Calculated properties

[HSE06] AgCaSr in C2/m, #12, (110) facet, 12.1 Å slab: work function = 2.5 eV